DFT results

MACE-MPA-0 (machine-learned potential) gives Hf₂Ti₂NbN₅ (space group Imm2, no. 44) a Voigt–Reuss–Hill shear modulus of 117.6 GPa, a polycrystalline Young's modulus (Hill) of 307.0 GPa, an isotropic Poisson ratio (VRH) of 0.305, a polycrystalline longitudinal sound velocity of 6.653 km s⁻¹, a polycrystalline transverse sound velocity of 3.524 km s⁻¹ and a Θ_D (elastic) of 530.6 K.
DFT (LDA) gives ordered Mg₀.₅Zn₀.₅O (space group R3̄m, no. 166) a V/N of 9.2 A^3/atom.
DFT (LDA) gives Ga₄Al₂P₃As₃ (space group P4̄m2, no. 115) a conduction-band effective mass of 0.32 m0.
vdW-DF-cx predicts that TaNbC2 (space group P3m1) (on the lattice of TaNbN2) has a density of electronic states g(E) within roughly 0.2 eV on either side of the Fermi level of 0.687 states/eV per atom.
DFT (LDA) predicts that Sc₂GaN₃ (space group I4/mmm, no. 139) has a V/N of 10.4 A^3/atom.
Measurements on MnPd (P4/mmm) find an ordered moment of 4.4 μB (for Mn, neutron diffraction). DFT-r2SCAN gives B2 MnPd (remark: not the ground state) a density of electronic states g(E) within roughly 0.2 eV on either side of the Fermi level of 0.509 states/eV per atom, a spin polarization P close to the Fermi level of -46.02 % and a highest spin magnetic moment among all atomic sites of 4.145 μB.
DFT-PBE gives Ba2CaWO6 (space group I4/m) (remark: doubtful) a conduction-band effective mass of 0.86 m0.
PBE0@PBE gives a sheet of Bi2P2SeTe2S3 a calculated energy gap of 2.10 eV.
In experiments on CaSi2 (R-3m), the density is 2.5 g/cm³ (298 K). DFT-PBE predicts that CaSi₂ (space group P4₃32, no. 212) has a mass per unit volume of 2.464 g/cm3, an average nearest-neighbour interatomic distance of 2.614 Å, a lattice parameter a of 6.378 Å and a mean Ca-site bond distance (CN = 8) of 3.185 Å.
DFT-PBEsol gives Au₂CuSn₃ (space group C2/m, no. 12) (+2% uniaxial strain along [010], other dimensions held) an average nearest-neighbour interatomic distance of 2.716 Å, a smallest first-neighbour distance of copper of 2.678 Å and a longest Cu bond length in the first coordination shell of 2.764 Å.
PET-MAD-S 1.6 (machine-learned potential) gives RuWC₂ (space group P3m1, no. 156) a bulk modulus K of 260 GPa.
DFT-r2SCAN predicts that LiYTa (space group P63/mmc) has a V/N of 21.2 A^3/atom.